Calculated properties

r2SCAN with HSE06 band edges run on HfV2O7 in Pa-3, Nb on Hf's site, in the growth that favours it most (remark: further charges may be stable) finished: formation energy for E_F in the middle of the band gap = -0.91 eV
r2SCAN+rVV10 with HSE06 band edges run on Cs2Ni3S4 (cesium nickel sulfide) in P6_3/mmc, no. 194, Pm_Ni (remark: 4f levels left out) finished: transition level ε(-1/0) measured down from the CBM = 0.22 eV
r2SCAN with HSE06 band edges run on SrCu2O4 (strontium copper oxide) in I4_1/a, no. 88, Cl_O, μ_i fixed by the host's decomposition phases (remark: further charges may be stable) finished: E_f(q = +1, E_F = E_VBM) = 0.80 eV
r2SCAN + spin-orbit coupling run on PbTcCl6 (lead technetium chloride) in C2/m, no. 12 finished: orbital moment μ_L of Tc for b-axis magnetisation = -0.021 μB, local orbital moment on Tc with [1 0 0.61] as the spin quantisation axis = -0.022 μB
r2SCAN+rVV10 run on IrTe2/single-layer TiS3 contact finished: W_ad (unrelaxed) = 0.363 J m⁻², E_vac(with sheet) − E_vac(without sheet) = 0.051 eV
r2SCAN+U shifted to the HSE06 gap run on HgCoPu2O8 (mercury cobalt plutonium oxide) in Cmmm, no. 65 finished: direct absorption coefficient at 589 nm = 33 per μm
r2SCAN run on Sr2CaPd8Pt in R-3m finished: main component V_zz of the EFG tensor at Pt = -25.0 ×10²¹ V/m², quadrupole asymmetry parameter for platinum = 0.00
r2SCAN run on BaBi(PO4)2 in P-3, no. 147 finished: electron DOS effective mass = 3.3 mₑ, effective density of states at the conduction band edge at room temperature = 1.5e+20 per cm³, m_h* = 26 mₑ, DOS effective mass m*_DOS (holes) = 22 mₑ, effective density of states in the valence band at room temperature = 2.5e+21 per cm³, separation of the two highest valence bands in the VBM spin channel = 0.58 eV
HSE06 run on DyPtSb (dysprosium platinum antimonide) in F-43m, no. 216, N_Sb (remark: 4f levels left out) finished: transition level ε(-1/0) measured from the VBM = 0.15 eV, transition level ε(-1/0) measured down from the CBM = 0.62 eV
r2SCAN run on SrCaAl4O8 (strontium calcium aluminum oxide) in Imm2, no. 44 (remark: signs depend on the cell's orientation) finished: ionic contribution to the Pockels coefficient r51 = -0.78 pm/V, ionic contribution to the Pockels coefficient r42 = -0.47 pm/V, ionic contribution to the Pockels coefficient r13 = -0.46 pm/V, ionic contribution to the Pockels coefficient r33 = -0.80 pm/V, ionic contribution to the Pockels coefficient r23 = -0.34 pm/V
r2SCAN + spin-orbit coupling run on Fe5Pt6Ga in Immm finished: MAE per unit volume = 0.33 MJ/m³, magneto-crystalline anisotropy energy E_MCA = 0.070 meV per magnetic atom, μ₀H_a = 0.66 T, κ (magnetic hardness) = 0.51, upper bound on (BH)_max = 314 kJ/m³
r2SCAN run on Ca6Co(CN2)2N3 in P21212, at 300 K finished: ω at 50% κ_ph accumulation (100 nm grains) = 94 cm-1, ω at 90% κ_ph accumulation (100 nm grains) = 215 cm-1
r2SCAN+rVV10 run on C10H6Cl6HgN2 in P-4b2 finished: main component V_zz of the EFG tensor at Hg = -12.6 ×10²¹ V/m², quadrupole asymmetry parameter for mercury = 0.06, Hg quadrupolar coupling magnitude = 118 MHz, maximum mercury nuclear quadrupole resonance (NQR) frequency = 58.9 MHz
r2SCAN with HSE06 band edges run on Tb3WO6(BO3) in P6_3, no. 173, W_i, optimal growth conditions for forming the defect (remark: further charges may be stable) finished: E_f(q = +6, E_F = E_VBM) = -12.24 eV, E_f(q = +5, E_F = E_VBM) = -10.44 eV, E_f(q = +4, E_F = E_VBM) = -8.52 eV, E_f(q = +3, E_F = E_VBM) = -5.51 eV, E_f(q = +2, E_F = E_VBM) = -2.07 eV, E_f(q = +1, E_F = E_VBM) = 1.97 eV
r2SCAN + spin-orbit coupling run on Mn-Co compound MnCo4 in I4/m, no. 87 finished: manganese orbital moment m_orb for S ∥ c = 0.016 μB, orbital magnetic moment of manganese with spins along the a axis = 0.018 μB
r2SCAN + spin-orbit coupling run on Ta-Fe-Rh-Pt compound TaFeRhPt in Pmmm, no. 47 finished: orbital moment μ_L of Rh for b-axis magnetisation = -0.008 μB, orbital moment μ_L of Pt for b-axis magnetisation = 0.016 μB
GW (G0W0@r2SCAN) run on La2MgO4 in Cmce finished: calculated minimum direct band gap = 5.17 eV, calculated band gap in the presence of spin-orbit coupling = 5.16 eV, calculated direct band gap with SOC = 5.16 eV
r2SCAN + spin-orbit coupling run on FeNb2S4 (iron niobium sulfide) in P-3m1, no. 164 finished: iron orbital moment m_orb for S ∥ c = 0.080 μB, orbital magnetic moment of iron with spins along the a axis = 0.062 μB
r2SCAN+rVV10 run on AuIrTe2 (gold iridium telluride) in R-3m, no. 166, 193Ir Mössbauer resonance finished: quadrupole splitting ΔE_Q of Ir = 2.52 mm/s, main component V_zz of the EFG tensor at Ir = 16.3 ×10²¹ V/m², quadrupole asymmetry parameter for iridium = 0.00
r2SCAN run on La2Ni3IrSi4 (lanthanum nickel iridium silicide) in P-4m2, no. 115 finished: Ir quadrupolar coupling magnitude = 181 MHz, maximum iridium nuclear quadrupole resonance (NQR) frequency = 90.6 MHz
r2SCAN+rVV10 run on IrAsS4 in C2/m, 193Ir Mössbauer spectrum finished: quadrupole splitting ΔE_Q of Ir = 1.55 mm/s, main component V_zz of the EFG tensor at Ir = 9.22 ×10²¹ V/m², quadrupole asymmetry parameter for iridium = 0.74
r2SCAN+rVV10 run on Sr-Rh-Bi compound Sr3RhBi in C2/m, no. 12 finished: mean Bader atomic volume of strontium = 26.2 Å³, mean Bader atomic volume of rhodium = 38.8 Å³, mean Bader atomic volume of bismuth = 60.1 Å³
r2SCAN run on Ti-Au-Al compound TiAuAl in P6_3/mmc, no. 194 finished: Au quadrupolar coupling magnitude = 207 MHz, maximum gold nuclear quadrupole resonance (NQR) frequency = 103 MHz
r2SCAN+rVV10 run on FrBiHgTe3 (francium bismuth mercury telluride) in Cmcm, no. 63 finished: main component V_zz of the EFG tensor at Hg = -12.7 ×10²¹ V/m², quadrupole asymmetry parameter for mercury = 0.62, Hg quadrupolar coupling magnitude = 118 MHz, maximum mercury nuclear quadrupole resonance (NQR) frequency = 62.9 MHz